{"formula": "vanadium tin oxide V3SnO8", "sg": "P2", "xc": "PBEsol", "density of electronic states g(E) within roughly 0.4 eV on either side of the Fermi level [states/eV per atom]": 0.438, "spin polarization near the Fermi level [%]": 88.37, "maximum spin magnetic moment on a single atom [μB]": 1.127}
{"formula": "Al6PSb5", "sg": "Pmmm", "case": "under 6 GPa", "xc": "PBEsol", "density of electronic states g(E) within roughly 0.4 eV on either side of the Fermi level [states/eV per atom]": 0.458}
{"formula": "MgNiGaO4", "sg": "Imma", "case": "+1% biaxial strain in the (100) plane, other dimensions held", "xc": "PBEsol", "density of electronic states g(E) within roughly 0.4 eV on either side of the Fermi level [states/eV per atom]": 0.248, "spin polarization near the Fermi level [%]": 60.65, "maximum spin magnetic moment on a single atom [μB]": 0.729, "energy relative to the unstrained structure [meV per atom]": 2.403, "mean in-plane stress (negative in compression) [GPa]": 4.267}
{"formula": "GeSnC", "sg": "P2/c", "xc": "HSE06", "remark": "doubtful: the cells may differ in a second way, such as a distortion that only some of them made, so their differences needn't come from the stated change", "density of electronic states g(E) within roughly 0.4 eV on either side of the Fermi level [states/eV per atom]": 0.046}
{"formula": "FeGaIn", "sg": "Pmmm", "case": "spins alternating (100) planes", "xc": "r2SCAN", "density of electronic states g(E) within roughly 0.4 eV on either side of the Fermi level [states/eV per atom]": 0.616, "maximum spin magnetic moment on a single atom [μB]": 1.928}
{"formula": "Pd7Ge2Si2", "sg": "P3m1", "xc": "PBEsol", "density of electronic states g(E) within roughly 0.4 eV on either side of the Fermi level [states/eV per atom]": 0.344}
{"formula": "hafnium zirconium molybdenum telluride HfZr2MoTe8", "sg": "C2/m", "xc": "r2SCAN+rVV10", "density of electronic states g(E) within roughly 0.4 eV on either side of the Fermi level [states/eV per atom]": 0.493}
{"formula": "barium tantalum oxide BaTa7O9", "sg": "P4/mmm", "xc": "HSE06", "density of electronic states g(E) within roughly 0.4 eV on either side of the Fermi level [states/eV per atom]": 0.138}
{"formula": "Mg-V-Fe compound MgV3Fe8", "sg": "R3m", "case": "lattice parameters set to MgTa3Fe8 values", "xc": "BEEF-vdW", "remark": "doubtful", "density of electronic states g(E) within roughly 0.4 eV on either side of the Fermi level [states/eV per atom]": 1.052, "spin polarization near the Fermi level [%]": -24.56, "maximum spin magnetic moment on a single atom [μB]": 2.164}
{"formula": "Co-Au-In compound Co7AuIn4", "sg": "P-6m2", "xc": "PBEsol", "density of electronic states g(E) within roughly 0.4 eV on either side of the Fermi level [states/eV per atom]": 1.374, "spin polarization near the Fermi level [%]": -68.28, "maximum spin magnetic moment on a single atom [μB]": 1.594}
{"formula": "Ni-Pd-Au compound Ni8PdAu3", "sg": "P-6m2", "xc": "PBEsol", "density of electronic states g(E) within roughly 0.4 eV on either side of the Fermi level [states/eV per atom]": 1.738, "spin polarization near the Fermi level [%]": -47.57, "maximum spin magnetic moment on a single atom [μB]": 0.652}
{"formula": "InB6N4As3", "sg": "Imm2", "case": "biaxial ε∥ = -2.4%, (010) plane", "xc": "r2SCAN", "density of electronic states g(E) within roughly 0.4 eV on either side of the Fermi level [states/eV per atom]": 0.057, "energy relative to the unstrained structure [meV per atom]": 18.60, "mean in-plane stress (negative in compression) [GPa]": -12.13}